Computed values

We ran r²SCAN on amorphous In₀.₁₄₂₉Ga₀.₁₄₂₉Zn₀.₁₄₂₉O₀.₅₇₁₄ (remark: a learned potential made the glass) and found that its calculated E_g including band tails is 1.50 eV.
We ran r²SCAN on glassy O66.67Ti33.33 (remark: a learned potential made the glass) and found that its calculated E_g including band tails is 2.98 eV.
When glassy SiO2–La2O3–MgO (57.1 mol% SiO2, 19 mol% La2O3, 23.8 mol% MgO) is calculated with HSE (remark: a learned potential made the glass), the calculated E_g (with band tails) is 5.625 eV.
When glassy SiO2–MgO–La2O3 (71.7 mol% SiO2, 19.6 mol% MgO, 8.7 mol% La2O3) is calculated with HSE (remark: a learned potential made the glass), the calculated E_g (with band tails) is 5.785 eV.
We ran HSE on glassy SiO2-Sc2O3 (molar ratio 90.1:9.9) (remark: a learned potential made the glass) and found that its calculated E_g (with band tails) is 5.779 eV.
We ran HSE on glassy SiO2–Al2O3–Sc2O3 (81 mol% SiO2, 13.1 mol% Al2O3, 6 mol% Sc2O3) (remark: a learned potential made the glass) and found that its calculated E_g (with band tails) is 5.595 eV.
We ran r²SCAN on glassy SiO2-Y2O3 (molar ratio 88.9:11.1) (remark: a learned potential made the glass) and found that its calculated E_g (with band tails) is 4.808 eV.
When glassy Si0.54La0.38Sc0.08O1.24N0.35 is calculated with HSE (remark: a learned potential made the glass), the calculated E_g (with band tails) is 4.419 eV.
When glassy SiO2–Al2O3 (84.4 mol% SiO2, 15.6 mol% Al2O3) is calculated with HSE (remark: a learned potential made the glass), the calculated E_g (with band tails) is 6.035 eV.
When glassy MgO–SiO2–Al2O3 (61.3 mol% MgO, 31.2 mol% SiO2, 7.5 mol% Al2O3) is calculated with r²SCAN (remark: a learned potential made the glass), the calculated E_g (with band tails) is 4.066 eV.
We ran HSE on glassy Si0.55Y0.45O1.47N0.2 (remark: a learned potential made the glass) and found that its calculated E_g (with band tails) is 5.069 eV.
We ran HSE on glassy Y2O3–SiO2–Al2O3–TiO2 (29.9 mol% Y2O3, 51.4 mol% SiO2, 9 mol% Al2O3, 9.7 mol% TiO2) (remark: a learned potential made the glass) and found that its calculated E_g (with band tails) is 5.169 eV.
When glassy Al0.63Si0.37O1.2N0.32 is calculated with HSE (remark: a learned potential made the glass), the calculated E_g (with band tails) is 4.500 eV.
When glassy Al2O3–SiO2–La2O3 (52.8 mol% Al2O3, 37.4 mol% SiO2, 9.8 mol% La2O3) is calculated with HSE (remark: a learned potential made the glass), the calculated E_g (with band tails) is 5.313 eV.
We ran HSE on amorphous Si68Y19La13 oxynitride with 29% N (remark: a learned potential made the glass) and found that its calculated E_g (with band tails) is 4.449 eV.
We ran HSE on glassy Si0.79Y0.21O1.65N0.16 (remark: a learned potential made the glass) and found that its calculated E_g (with band tails) is 5.231 eV.
When glassy Si0.55Y0.45O1.31N0.31 is calculated with HSE (remark: a learned potential made the glass), the calculated E_g (with band tails) is 4.852 eV.
When glassy SiO2–Y2O3 (79.5 mol% SiO2, 20.5 mol% Y2O3) is calculated with HSE (remark: a learned potential made the glass), the calculated E_g (with band tails) is 5.753 eV.
When glassy SiO2–SrO–Sc2O3 (54.9 mol% SiO2, 41.5 mol% SrO, 3.6 mol% Sc2O3) is calculated with HSE (remark: a learned potential made the glass), the calculated E_g (with band tails) is 5.556 eV.
When glassy Si0.79Sc0.13Al0.08O1.24N0.44 is calculated with r²SCAN (remark: a learned potential made the glass), the calculated E_g (with band tails) is 3.154 eV.
When amorphous Si80Mg20 oxynitride with 37% N is calculated with r²SCAN (remark: a learned potential made the glass), the calculated E_g (with band tails) is 3.442 eV.
When glassy SiO2–SrO–Al2O3 (66 mol% SiO2, 27.7 mol% SrO, 6.4 mol% Al2O3) is calculated with HSE (remark: a learned potential made the glass), the calculated E_g (with band tails) is 5.363 eV.
When glassy Al0.58Si0.37La0.05O0.84N0.56 is calculated with HSE (remark: a learned potential made the glass), the calculated E_g (with band tails) is 4.157 eV.
We ran HSE on amorphous Si77La16Ti7 oxynitride with 20% N (remark: a learned potential made the glass) and found that its calculated E_g (with band tails) is 3.856 eV.
When glassy SiO2–SrO–La2O3 (54.4 mol% SiO2, 43.1 mol% SrO, 2.6 mol% La2O3) is calculated with HSE (remark: a learned potential made the glass), the calculated E_g (with band tails) is 5.467 eV.
When amorphous Si50Y26Sc24 oxide is calculated with r²SCAN (remark: a learned potential made the glass), the calculated E_g (with band tails) is 4.523 eV.
When amorphous Sr49Si37Sc14 oxide is calculated with HSE (remark: a learned potential made the glass), the calculated E_g (with band tails) is 5.234 eV.
We ran r²SCAN on glassy MgO–Al2O3–SiO2 (50.3 mol% MgO, 19.8 mol% Al2O3, 29.9 mol% SiO2) (remark: a learned potential made the glass) and found that its calculated E_g (with band tails) is 3.965 eV.
We ran HSE on glassy Si0.88Y0.12O1.56N0.25 (remark: a learned potential made the glass) and found that its calculated E_g (with band tails) is 4.454 eV.
We ran HSE on glassy Al2O3–SrO–SiO2 (25.8 mol% Al2O3, 37.7 mol% SrO, 36.5 mol% SiO2) (remark: a learned potential made the glass) and found that its calculated E_g (with band tails) is 5.226 eV.
We ran HSE on amorphous Al53Sr30Si17 oxide (remark: a learned potential made the glass) and found that its calculated E_g (with band tails) is 5.132 eV.
We ran HSE on amorphous Si41Ta36Mg23 oxynitride with 7% N (remark: a learned potential made the glass) and found that its calculated E_g (with band tails) is 4.312 eV.